monoclinic MgPt₇Sb₂P₂ (space group C2/m), bismuth on the antimony site, 1/8 substitution
functional: HSE12s
remark: doubtful
average DOS within approximately ±0.4 eV of the Fermi level: 0.343 states/eV per atom

tetragonal Hf₂Ge (space group I4/mcm), lithium on the germanium site, 1/8 substitution
functional: r2SCAN
average DOS within approximately ±0.4 eV of the Fermi level: 0.546 states/eV per atom

tetragonal Y₂Cu₃Zn₄Al (space group P4̄m2), silicon on the aluminum site, 1/4 substitution
functional: PBEsol
average DOS within approximately ±0.4 eV of the Fermi level: 0.521 states/eV per atom

trigonal Zr₆CN₂ (space group P3̄1m), neutral zirconium monovacancy, 27-atom host supercell
functional: TM
average DOS within approximately ±0.4 eV of the Fermi level: 0.793 states/eV per atom

triclinic MoRuIr₆Co₄ (space group P1̄)
functional: r2SCAN
average DOS within approximately ±0.4 eV of the Fermi level: 1.005 states/eV per atom
spin polarization around the Fermi energy: -23.18 %
highest spin moment of any atom: 1.899 μ_B

trigonal SnPtS₂Te₂ (space group P3m1), gallium on the tin site, Ga doping level: 25%
functional: HSE06+D3(BJ)
average DOS within approximately ±0.4 eV of the Fermi level: 0.152 states/eV per atom

tetragonal NiPdAl₂Pb₂ (space group P4̄m2)
functional: PBEsol
average DOS within approximately ±0.4 eV of the Fermi level: 0.337 states/eV per atom
mixing energy relative to NiAlPb and PdAlPb in the F4̄3m structure: 1.504 meV atom⁻¹

tetragonal TaMo₇ (space group P4/mmm), neutral carbon interstitial, 32-atom host supercell
functional: HSE06
average DOS within approximately ±0.4 eV of the Fermi level: 0.433 states/eV per atom

cubic Ag₇Sn (space group Fm3̄m), neutral tin monovacancy, 32-atom host supercell
functional: LDA
average DOS within approximately ±0.4 eV of the Fermi level: 0.295 states/eV per atom

tetragonal MnFeCo₂Ni₄ (space group P4mm), neutral iron-on-manganese antisite defect, 32-atom host supercell
functional: r2SCAN
average DOS within approximately ±0.4 eV of the Fermi level: 0.696 states/eV per atom
spin polarization around the Fermi energy: -56.31 %
total spin moment per cell: 49.91 μ_B
highest spin moment of any atom: 3.577 μ_B

A15 Ta₃Au, yttrium on the gold site, 1/8 substitution
functional: r2SCAN+SOC
average DOS within approximately ±0.4 eV of the Fermi level: 0.983 states/eV per atom

cubic Li₈Rh₄Al₃Ga (space group P4̄3m)
functional: PBEsol
average DOS within approximately ±0.4 eV of the Fermi level: 0.309 states/eV per atom
mixing energy relative to Li₂RhGa and Li₂RhAl in the F4̄3m structure: -0.747 meV atom⁻¹

tetragonal BaAu₂AlSn (space group P4/nmm)
functional: PBEsol
average DOS within approximately ±0.4 eV of the Fermi level: 0.478 states/eV per atom

tetragonal Zr₂AgIn (space group P4/mmm), cadmium on the silver site, 1/8 substitution
functional: v2-sregTM
average DOS within approximately ±0.4 eV of the Fermi level: 0.820 states/eV per atom

cubic V₆PtNi (space group Pm3̄), neutral nickel-on-platinum antisite defect, 32-atom host supercell
functional: HSE06
average DOS within approximately ±0.4 eV of the Fermi level: 0.862 states/eV per atom

monoclinic TiNbCo₁₆ (space group C2/m)
functional: mBEEF
remark: doubtful
average DOS within approximately ±0.4 eV of the Fermi level: 0.635 states/eV per atom
spin polarization around the Fermi energy: -52.17 %
highest spin moment of any atom: 1.676 μ_B